Computed values

1. amorphous InGaZnO4 (quenching rate = 270 K/ps) with one O atom replaced by N, EF = E_CBM, μ referenced to ½N2 and ½O2: HSE06 (remark: a learned potential made the glass; not checked against measurements, and a related check on crystals missed; a single hole may be bound too weakly) standard deviation over sites of the formation energy (charge 0) 0.21 eV
2. Mg-doped monoclinic ZrO2 (P21/c) with Mg on 3.12% of cation sites and charge-compensating vacancies on 1.56% of O sites, in-plane cell vectors of the polar phase's (001) plane scaled by -3% biaxial strain, own orientation of lowest energy, one special quasi-random Zr31MgO63 cell: r2SCAN+rVV10 (remark: not checked against measurements) shortest edge of the pseudocubic cell 4.907 Å, middle edge of the pseudocubic cell 5.103 Å, longest edge of the pseudocubic cell 5.422 Å
3. gas-phase dissociative electron attachment e⁻ + HfI(NMe2)2 → Hf(NMe2)2⁻ + I: PBE0-D3(BJ)//ωB97X-D3(BJ) (remark: not checked against measurements; includes a large, rough spin-orbit shift) thermochemical threshold energy at 0 K 3.80 eV
4. surface reaction SiI(ads) → I(ads) + Si(ads) on Mo(110): r2SCAN+rVV10//rev-vdW-DF2 (remark: not checked against measurements) reaction energy (each species adsorbed separately) -1.37 eV
5. wurtzite AlN co-doped with Mg (12.5% of cation sites) and Hf (12.5% of cation sites), cell relaxed to zero stress, single Al36Mg6Hf6N48 SQS, all units switched together via the layered hexagonal phase: HSE06 on r2SCAN+rVV10 geometries (remark: not checked against measurements) switching barrier 115.1 meV per formula unit
6. gas-phase reaction AlBrCl2 → AlCl2 + Br: ωB97M(2)//PBE0-D3(BJ) (remark: not checked against measurements) reaction enthalpy at 298 K 412.4 kJ/mol
7. aqueous SiH2F-GeH3 + HF2⁻ reaction (Si–Ge cleavage, SiGe cluster model), 3 additional explicit water molecules, 1 M etchant, associative mechanism: ωB97M-V/SMD//B3LYP-D4 (remark: this method missed its lab check) electronic energy of the fourth transition state relative to the separated reactants (2 H transfers) -34.3 kJ/mol, electronic energy of the product complex relative to the separated reactants -160.0 kJ/mol
8. rocksalt-structured MgO/BeO superlattice with (110) interfaces, 3 and 1 cation planes in turn, stress-free, space group Pm, pseudocubic axes a ≤ b: PBEsol (remark: the same calculation in r2SCAN+rVV10 missed its lab check) soft-mode frequency along a 383 cm-1, soft-mode frequency along b 383 cm-1, soft-mode frequency along c 293 cm-1, soft-mode share of the ionic permittivity along a 0.11, soft-mode share of the ionic permittivity along b 0.11, soft-mode share of the ionic permittivity along c 0.15
9. 4H-carborundum, vacancy–F defect pair (V_Si–F_C), 4H polytype, charge state +1, S = 1, at the hexagonal Si and quasi-cubic C sites, approximately Cs symmetry: HSE06 net spin on all the C atoms 1.90 electrons, net spin on all the F atoms 0.00 electrons, net spin on all the Si atoms 0.10 electrons
10. Al-terminated θ-CuAl2(110) / 11 atomic planes of Ta-terminated rock-salt TaN(111) / Al-terminated θ-CuAl2(110) junction, bottom/middle/top, surface cell ratio 3:7:3, ε_max = 2.1%, in-plane rotation of close-packed rows between adjacent crystals 17° (lower interface), 17° (upper interface): PBEsol (remark: the same calculation in r2SCAN missed its lab check; an idealized interface; a lower structure may exist) work of adhesion (between the TaN and the upper CuAl2) 3.77 J/m²
11. elemental tantalum (Ta) [Im-3m], free-standing 1.4 nm thick (110) film, thickness of 6 atomic planes: PBEsol on rescaled r2SCAN geometries density of states at the Fermi level 1.27 states/(eV atom)
12. B at the coincidence interface of Ir(111) with Ta-terminated WC-type TaN(0001), one solute atom per 1.02 nm², matched at 16:13 surface cells, rotated by 13.9°, TaN strained by 2.7% and 2.7%: r2SCAN (remark: not checked against measurements; an idealized interface, with no sites tried inside the TaN; the host has moments that may be an artifact; the conductor would break within itself first) free-surface segregation energy from an interstitial site in bulk Ir (negative if bound) (solute on the Ir fracture surface) -1.37 eV
13. (112) facet of tetragonal WSi2, Si-terminated, with adsorbed SiH3, lateral cell area: 1.24 nm²: rev-vdW-DF2 (remark: not checked against measurements; the surface itself rearranges) mean formation energy per adsorbate (8.0 per nm², against SiH4(g) and H2(g)) -0.38 eV
14. the gas-phase reaction Ge(NMe2)4 + HF → GeF(NMe2)3 + HNMe2: CCSD(T)//PBE0-D3(BJ) (remark: not checked against measurements) reaction enthalpy at 298 K -51.2 kJ/mol
15. Al7BN8 [Cm], B-site Ru, alloy with an ordered atomic arrangement: DD-RSH-CAM lowest stable charge -2 e
16. SiBr3N(CH3)2* decomposition to N(CH3)2* and SiBr3* over the Si-terminated (210) facet of TiSi (lattice parameters ordered b < c < a): RPBE//rev-vdW-DF2 (remark: the reactant is unbound in this method, so this means little) activation barrier from the adsorbed reactant 1.53 eV
17. bimolecular gas-phase exchange Al(CH3)3 + AlH3 → AlH(CH3)2 + AlH2(CH3): PBE0-D3(BJ)//ωB97X-D3(BJ) (remark: not checked against measurements) reaction enthalpy at 298 K -1.0 kJ/mol
18. beta-trisilicon tetranitride, vacancy–Si defect pair (V_N–Si_N), charge -1, spin 1/2, on the N site with 3 Si at a mean 1.74 Å and the N site with 3 Si at a mean 1.74 Å, about C1 symmetry, nucleus: N with 3 Si at 1.72 to 1.77 Å, 1.77 Å from the atom with the most spin: HSE06 (remark: this charge is never the stable one) isotropic ¹⁴N hyperfine coupling a 18.1 MHz, axial ¹⁴N hyperfine coupling b (A∥ = a + 2b) 3.24 MHz, quadrupole coupling eQVzz/h of ¹⁴N -2.19 MHz, field-gradient asymmetry η 0.09, net spin on the atom (in its Voronoi cell) 0.067 electrons, net s spin on the atom (in its PAW sphere) 0.006 electrons
19. SiI2OCH3 adsorbed on Si-terminated NbSi2(10-12): rev-vdW-DF2 (remark: this method missed its lab check; some starts fell apart, so it may be short-lived) formation energy (against CH4(g), H2O(g), SiH4(g), HI(g) and H2(g)) -2.62 eV
20. HgCd2 [I4/mmm], r2SCAN structure: LAK + Boltzmann transport with a constant mean free path (remark: the same calculation in r2SCAN missed its lab check; the mean Hall coefficient's sign depends on the scattering that is assumed) ordinary weak-field Hall coefficient at 295 K (negative if electron-like) (field along a) 0.884 ×10⁻¹⁰ m³/C, ordinary weak-field Hall coefficient at 295 K (negative if electron-like) (field along c) -0.297 ×10⁻¹⁰ m³/C, ordinary weak-field Hall coefficient at 295 K (negative if electron-like) (averaged over directions) 0.490 ×10⁻¹⁰ m³/C
21. zinc-blende GaAs [F-43m], O on As's site next to interstitial H, charge +2, atom: O with 1 H at 0.98 Å and 2 Ga at 2.05 to 2.06 Å, part of the defect: r2SCAN ΔSCF (remark: such values missed their lab check; one k-point can split like atoms by about 0.3 eV) core-level O 1s binding-energy shift (relative to O on As's site at charge +1) 1.66 eV, initial-state part of the O 1s shift (relative to O on As's site at charge +1) 0.73 eV, final-state (screening) part of the O 1s shift (relative to O on As's site at charge +1) 0.93 eV
22. the gas-phase dissociation C(OH)2 → C(OH) + OH: PBE0-D3(BJ)//ωB97X-D3(BJ) (remark: not checked against measurements) bond dissociation energy at 0 K 4.61 eV
23. amorphous mixed oxide of indium, gallium and zinc in the atomic proportions 1:3:6, O atom (of a hydroxyl; neighbours Zn at 1.98 Å (which has 4 O), In at 2.13 Å (5 O); H at 0.970 Å; 0.97 Å from the defect) at an O vacancy holding two H (charge +2; as one H on metal and a hydroxyl; the missing O was bonded to 1 Ga and 3 Zn; nearest metals Ga at 1.8 Å, Zn at 2.1 Å, Zn at 2.3 Å, Zn at 2.8 Å and Zn at 3.3 Å): LAK on r2SCAN geometries (remark: such values missed their lab check; a learned potential made the glass; the structure isn't a minimum in HSE06; the sign means little, as η is near 1) quadrupole coupling C_Q of ¹⁷O -7.19 MHz, field-gradient asymmetry η 0.97
24. In-Zn-O in the amorphous phase (In:Zn at. ratio 1:3), Zn atom (neighbours O at 1.96, 1.99 and 2.01 Å; H at 1.78 Å; nearest metal Zn at 2.80 Å; 1.78 Å from the defect) at an O vacancy holding one H (charge +1; as H on metal; the missing O was bonded to 1 In and 3 Zn; nearest metals In at 1.9 Å, Zn at 2.0 Å, Zn at 2.0 Å, Zn at 2.3 Å and Zn at 3.4 Å): r2SCAN ΔSCF (remark: not checked against measurements; a learned potential made the glass; includes a lasting rearrangement of the glass; without the cell's charged background, about 0.2 eV higher per unit of positive charge) core-level Zn 2p binding-energy shift (relative to its element's mean in the defect-free film) 0.41 eV
25. entrance-channel complex of the protolysis Zn(C2H5)2(g) + CH3CH(CH3)OH(g) → Zn(CH3CH(CH3)O)(C2H5)(g) + C2H6(g), singlet state: ωB97X-D3(BJ) entropy at 298 K and 1 bar relative to the separated reactants -167.9 J/(mol K), total Hirshfeld charge on the first reactant's atoms -0.14 e
26. monolayer CuInP2S6 in the CuInP2S6-type structure, -2% isotropic in-plane strain, structural relaxation from a polar state, polarization directed upward: PBEsol (remark: not checked against measurements) valence band maximum relative to the vacuum above -5.661 eV, conduction band minimum relative to the vacuum above -3.851 eV
27. CHCHCCH* → CHCHCC* + H* on Ru(10-15): RPBE//rev-vdW-DF2 (remark: not checked against measurements) reaction energy (each species adsorbed separately) -0.35 eV
28. zincblende Ge0.5Si0.5 [F-43m], Ge-site Cu: DD-RSH-CAM (remark: this method missed its lab check on levels) emission width at 300 K (hole capture at charge -2) 0.19 eV
29. the gas-phase reaction Ru(chd)(CO)2 + SiH3NHSiH3 → RuH(N(SiH3)2)(chd)(CO)2, second reactant: a molecular model of an imide bridge; surface modeled: silicon nitride; chd: 1,3-cyclohexadiene: ωB97M-V//ωB97X-D3(BJ) (remark: not checked against measurements; part of the path wasn't followed, so the barrier may be higher) activation enthalpy at 298 K (from separated reactants, singlet path) 51.4 kJ/mol
30. Pca2₁ ZrO2 with La on 6.25% and Nb on 6.25% of the cation sites, (001) film, in-plane biaxial strain -2%, a single quasi-random Zr28La2Nb2O64 configuration: r2SCAN (remark: not checked against measurements) lattice constant a 5.206 Å, lattice constant b 5.006 Å, lattice constant c 5.201 Å
31. an extra Cu atom in amorphous SiO2 with one OH group to six Si, charge +1, mean over cells' lowest sites: r2SCAN (remark: this method missed its lab check; the glass is a bond-switching model) distance from Cu to its nearest atom 1.91 Å
32. CH3N(CH2)CH3* → CH3N(CH)CH3* + H* on Ir(111): harmonic transition-state theory on r2SCAN+rVV10//rev-vdW-DF2 (remark: the same calculation in rev-vdW-DF2 missed its lab check on barriers) log10 of the forward rate constant in s⁻¹ (200 °C) 10.5, log10 of the forward rate constant in s⁻¹ (300 °C) 10.9, log10 of the forward rate constant in s⁻¹ (400 °C) 11.2, log10 of the backward rate constant in s⁻¹ (300 °C, per site at unit coverages) 6.7